{"compound": "cesium radium bismuth oxide CsRa2BiO5", "space_group": "No. 71", "method": "r2SCAN", "electron density of states mass [m_e]": 0.59, "effective density of conduction states at 300 K [per cm³]": 1.1e+19, "distance to the next conduction band [eV]": 2.51, "hole mass [m_e]": 2.5, "hole density of states mass [m_e]": 5.5, "effective density of valence states at 300 K [per cm³]": 3.2e+20}
{"compound": "Na3Ca4(PO4)3(TeO3)", "space_group": "No. 173", "method": "r2SCAN", "calculated least direct gap [eV]": 5.27, "calculated band gap with spin-orbit coupling [eV]": 5.26}
{"compound": "La3SnTe2", "space_group": "Immm", "method": "r2SCAN+rVV10", "bulk modulus [GPa]": 56}
{"compound": "cerium nickel scandium selenide CeNiScSe3", "space_group": "No. 63", "method": "r2SCAN", "electrons per atom (filled shells, Se 4p)": 4.6, "band centre from the Fermi level (filled shells, Se 4p) [eV]": -4.38}